compound & system & functional & remark & transition-state Ru–O distance (reacting atoms) [Å] & transition-state Ru–Cu distance (reacting atoms) [Å] & transition-state O–Cu distance (reacting atoms) [Å] \\
\hline
clean (111) facet of Cu & reaction RuO4 → RuO3* + O* at a full inhibitor layer of pivalic acid (bound by tBuCOOH → C5H9O2* + ½ H2; 3.4 per nm²), less one molecule per cell,, 1.48 nm² periodic slab model & r²SCAN+rVV10 & the inhibitors move aside, over an unknown barrier & 2.40 & 2.76 & 1.94 \\